First-principles data

At the r²SCAN+rVV10 level, ordered La<sub>2</sub>Ge<sub>0.5</sub>Si<sub>0.5</sub>Se (No. 74) shows a reflectance at 450 nm of 33 %, a reflectance at 550 nm of 30 %, a reflectance at 633 nm of 31 % and a reflectance at 650 nm of 32 %.